1. dissociation of [Pt(C2H3O2)(H2O)3]⁺ into [Pt(C2H3O2)(OH)(H2O)2] and H⁺ in aqueous solution, ligand, in any protonation state: acetate: ωB97M-V/SMD//B3LYP-D4 with 12 explicit outer waters plus a DLPNO-CCSD(T) correction found without them (remark: the same calculation in ωB97M-V/SMD missed its lab check; the method's mean absolute error on like measurements is 1.9 log units) pKa at 25 °C 1.3
2. thermal ALD of HfSi on Si-terminated HfSi(210) (axes b < c < a) from Hf(CH3)2Cp2, then Si2Cl6, then H2, doses: 10 Pa for 2 s then 100 Pa for 10 s then 100 Pa for 10 s, with 5 s purges: a mean-field microkinetic model on RPBE//rev-vdW-DF2 (worse than guessing on published processes) (remark: this model missed its lab check; the model has no sink for the precursor's carbon, so any that stays limits growth; some by-products' volatility is assumed; no growth of HfSi; that may be false, as this functional puts deposition too far uphill) net Hf growth per cycle (100 °C) 0.00 atoms/nm², net Si growth per cycle (100 °C) 0.00 atoms/nm², net Hf growth per cycle (200 °C) 0.00 atoms/nm², net Si growth per cycle (200 °C) 0.00 atoms/nm², net Hf growth per cycle (300 °C) 0.00 atoms/nm², net Si growth per cycle (300 °C) 0.00 atoms/nm²